DFT results

Formula & Symmetry & Case & Theory & Remark & Work function [eV] \\
\hline
intermetallic TiAu9 & No. 12 & (010) surface plane, 8.0 Å thick layer & HSE06 & - & 4.85 \\
In2AlN3 & P-3m1 & (10-10) surface, 13.6 Å film & GGA-PBEsol & - & 5.00 \\
intermetallic Zr3Rh2NiGa3 & No. 189 & (10-10) surface plane, 18.5 Å thick layer & GGA-PBEsol & - & 3.93 \\
Sr3Rh4Zn2 & - & (001) film, about 8 Å thick (on the ordered crystal's own axes), with Pd for the outermost Rh & MS0 & - & 2.84 \\
intermetallic Au2Al & No. 141 & (001) surface plane, 17.1 Å thick layer & v2-sregTM & - & 4.63 \\
ordered In0.75Ga0.25As0.5Sb0.5 & No. 12 & (100) surface plane, 13.4 Å thick layer & LDA & - & 4.17 \\
Nb2TiC3 (niobium titanium carbide) & No. 12 & (010) surface plane, 4.7 Å thick layer & GGA-PBEsol & - & 3.93 \\
intermetallic Ag4In & No. 166 & (10-11) surface plane, 10.3 Å thick layer & r2SCAN+D3(BJ) & - & 4.02 \\
intermetallic MnPt2Al & - & thin film exposing the (110) face, thickness ≈ 12 Å, In substituted for the outermost Al & r²SCAN & - & 4.36 \\
ZrNiSi & I4/mmm & (001) surface, 19.4 Å film & rMS-RPBEl & - & 2.74 \\
intermetallic LaNi3Zn2 & No. 63 & (110) surface plane, 12.2 Å thick layer & r²SCAN & - & 3.37 \\
BiSb3S3Te3 & - & Mg at the Bi position (Mg(Bi)) in a sheet, sublattice concentration 1/4 & LDA & doubtful & 5.47 \\
La3FeC3 & Cmcm & (001) surface, 5.4 Å film & GGA-PBEsol & - & 2.50 \\
Cr2Y2CSi2 & No. 12 & (100) surface plane, 4.3 Å thick layer & r2SCAN+rVV10 & - & 3.94 \\
Cs2Sb (cesium antimonide) & No. 62 & (010) surface plane, 9.5 Å thick layer & r²SCAN & - & 1.65 \\
intermetallic Ta3Cr & - & thin film exposing the (110) face, thickness ≈ 9 Å, W substituted for the outermost Cr & vdW-DF-cx & - & 4.44 \\
intermetallic YPtPdIn & No. 216 & (110) surface plane, 9.5 Å thick layer & r²SCAN & - & 3.58 \\
intermetallic FeIr8 & No. 139 & (110) surface plane, 11.4 Å thick layer & HSE06 & doubtful & 5.33 \\
intermetallic BaMn2Bi2 & No. 139 & (101) surface plane, 8.6 Å thick layer & r²SCAN & not the ground state; doubtful & 4.01 \\
V2CrMn & Fm-3m & (110) surface, 8.1 Å film & vdW-DF2 & - & 4.96 \\
intermetallic HfAu5 & No. 65 & (010) surface plane, 18.1 Å thick layer & r²SCAN & - & 4.92 \\
RbCO2 & No. 55 & (010) surface plane, 22.6 Å thick layer & sX-LDA & doubtful & 4.19 \\
Ni4Au2Si7 (nickel gold silicide) & - & thin film exposing the (001) face, with a thickness of about 8 Å & HSE06 & - & 5.12 \\
intermetallic Mg4RhPd2Au & No. 166 & (11-20) surface plane, 8.9 Å thick layer & HSE06 & - & 4.13 \\